Co<sub>2</sub>Ge<sub>3</sub> (space group C2/c), (010) surface plane, d<sub>slab</sub> = 9.9 Å / DFT (r2SCAN) / mean nearest-neighbour (NN) spacing 2.251 Å / film thickness t from the outermost nuclear positions 8.030 Å / shortest nearest-neighbor distance 2.212 Å
AuBiSn (space group P3m1), (11-20) surface plane, d<sub>slab</sub> = 6.3 Å / DFT (PBEsol) / mean nearest-neighbour (NN) spacing 2.806 Å / film thickness t from the outermost nuclear positions 5.127 Å / shortest nearest-neighbor distance 2.758 Å
BeMgTe<sub>4</sub>Zn<sub>2</sub> (space group P3m1), (11-20) surface plane, d<sub>slab</sub> = 8.5 Å / hybrid DFT (HSE06) / mean nearest-neighbour (NN) spacing 2.552 Å / film thickness t from the outermost nuclear positions 7.359 Å / shortest nearest-neighbor distance 2.362 Å
Ga<sub>2</sub>InN<sub>5</sub>Sc<sub>2</sub> (space group C2/m), (001) surface plane, d<sub>slab</sub> = 9.9 Å / DFT (r2SCAN) / mean nearest-neighbour (NN) spacing 2.025 Å / film thickness t from the outermost nuclear positions 9.151 Å / shortest nearest-neighbor distance 1.909 Å
Pd<sub>3</sub>TiZn<sub>2</sub> (space group P4/mmm), (110) surface plane, d<sub>slab</sub> = 8.1 Å / DFT (r2SCAN) / mean nearest-neighbour (NN) spacing 2.626 Å / film thickness t from the outermost nuclear positions 6.269 Å / shortest nearest-neighbor distance 2.579 Å
AgIn<sub>2</sub>Ni (space group Imm2), (010) surface plane, d<sub>slab</sub> = 10.8 Å / DFT (r2SCAN) / mean nearest-neighbour (NN) spacing 2.638 Å / film thickness t from the outermost nuclear positions 9.016 Å / shortest nearest-neighbor distance 2.565 Å
MgCd2Zn2Se5 (space group R3m), (11-20) surface, 6.2 Å film / hybrid DFT (HSE06) / mean nearest-neighbour (NN) spacing 2.495 Å / film thickness t from the outermost nuclear positions 4.724 Å / shortest nearest-neighbor distance 2.392 Å
CmPd<sub>3</sub>, (111) slab, ~7 Å thick, outermost Cm replaced by Zr / DFT (PBEsol) / mean nearest-neighbour (NN) spacing 2.788 Å / vertical height h between the lowest and highest atoms 4.561 Å / nearest-neighbour distance from a substitution site to the rest of the slab 2.739 Å
NiRuY<sub>2</sub> (space group Fm-3m), (110) surface plane, d<sub>slab</sub> = 7.1 Å / DFT (r2SCAN) / mean nearest-neighbour (NN) spacing 2.839 Å / film thickness t from the outermost nuclear positions 4.881 Å / shortest nearest-neighbor distance 2.738 Å
NiPS (space group Pca21), (010) surface, 11.0 Å film / DFT (r2SCAN) / mean nearest-neighbour (NN) spacing 2.176 Å / film thickness t from the outermost nuclear positions 9.630 Å / shortest nearest-neighbor distance 2.138 Å
Co<sub>3</sub>FePd<sub>3</sub> (space group Imm2), (010) surface plane, d<sub>slab</sub> = 8.9 Å / DFT (PBEsol) / mean nearest-neighbour (NN) spacing 2.473 Å / film thickness t from the outermost nuclear positions 7.371 Å / shortest nearest-neighbor distance 2.315 Å
Cu<sub>2</sub>GeS<sub>2</sub>Te (space group Imm2), (100) surface plane, d<sub>slab</sub> = 5.9 Å / DFT (r2SCAN) / mean nearest-neighbour (NN) spacing 2.287 Å / film thickness t from the outermost nuclear positions 4.416 Å / shortest nearest-neighbor distance 2.203 Å
TaIrO4 (space group C2/m), (100) surface, 17.8 Å film / hybrid DFT (HSE06) / mean nearest-neighbour (NN) spacing 1.924 Å / film thickness t from the outermost nuclear positions 16.63 Å / shortest nearest-neighbor distance 1.777 Å
Rb2CuAuCl2Br4 (space group I4/mmm), (100) surface, 3.7 Å film / DFT (r2SCAN) / mean nearest-neighbour (NN) spacing 2.558 Å / film thickness t from the outermost nuclear positions 3.479 Å / shortest nearest-neighbor distance 2.081 Å
N<sub>3</sub>Sc<sub>2</sub>Zr (space group Immm), (001) surface plane, d<sub>slab</sub> = 9.5 Å / DFT (r2SCAN) / mean nearest-neighbour (NN) spacing 2.155 Å / film thickness t from the outermost nuclear positions 7.770 Å / shortest nearest-neighbor distance 2.120 Å
Ga<sub>2</sub>I<sub>3</sub> (space group P2<sub>1</sub>/c), (110) surface plane, d<sub>slab</sub> = 10.2 Å / DFT (PBEsol) / mean nearest-neighbour (NN) spacing 2.696 Å / film thickness t from the outermost nuclear positions 9.928 Å / shortest nearest-neighbor distance 2.400 Å
Ta<sub>3</sub>VW<sub>4</sub> (space group P4/mmm), (110) surface plane, d<sub>slab</sub> = 4.5 Å / DFT (r2SCAN) / mean nearest-neighbour (NN) spacing 2.592 Å / film thickness t from the outermost nuclear positions 2.203 Å / shortest nearest-neighbor distance 2.463 Å
ordered Ta<sub>0.8</sub>Nb<sub>0.2</sub>Mo (space group P4/mmm), (110) surface plane, d<sub>slab</sub> = 9.0 Å / DFT (r2SCAN) / mean nearest-neighbour (NN) spacing 2.726 Å / film thickness t from the outermost nuclear positions 6.776 Å / shortest nearest-neighbor distance 2.698 Å
CV<sub>2</sub> (space group Pbcn), (001) surface plane, d<sub>slab</sub> = 5.0 Å / DFT (r2SCAN) / mean nearest-neighbour (NN) spacing 1.950 Å / film thickness t from the outermost nuclear positions 3.490 Å / shortest nearest-neighbor distance 1.916 Å
Zr3AlN, (110) film, about 10 Å thick, with In for the outermost Al / DFT (PBEsol) / mean nearest-neighbour (NN) spacing 2.317 Å / vertical height h between the lowest and highest atoms 8.530 Å / nearest-neighbour distance from a substitution site to the rest of the slab 2.990 Å
YPd2Sb, (11-20) film, about 11 Å thick (on the ordered crystal's own axes), with Ag for the outermost Pd / DFT (PBEsol) / mean nearest-neighbour (NN) spacing 2.766 Å / vertical height h between the lowest and highest atoms 9.754 Å / nearest-neighbour distance from a substitution site to the rest of the slab 2.882 Å
Fe5Al2 (space group R-3m), (0001) surface, 11.6 Å film / DFT (PBEsol) / mean nearest-neighbour (NN) spacing 2.358 Å / film thickness t from the outermost nuclear positions 10.26 Å / shortest nearest-neighbor distance 2.291 Å
BrCl<sub>5</sub>Cs<sub>2</sub>Os (space group I4mm), (100) surface plane, d<sub>slab</sub> = 3.6 Å / DFT (r2SCAN) / mean nearest-neighbour (NN) spacing 2.616 Å / film thickness t from the outermost nuclear positions 3.327 Å / shortest nearest-neighbor distance 2.346 Å
BaEu<sub>2</sub>NiO<sub>5</sub> (space group Immm), (100) surface plane, d<sub>slab</sub> = 3.8 Å / DFT (PBEsol) / mean nearest-neighbour (NN) spacing 2.108 Å / film thickness t from the outermost nuclear positions 3.069 Å / shortest nearest-neighbor distance 1.983 Å